Computed values

compound; symmetry; case; theory; frequency of the lowest Γ-point optical mode (negative values denote imaginary frequencies) [1/cm]
WC-type ruthenium monoboride; -; +2% biaxial strain in the (10-10) plane; PET-OMAD-S (machine-learned potential); 538.8
CaGeN; P4/nmm, no. 129; +3% uniaxial strain along [001], other dimensions held; r²SCAN; 124.5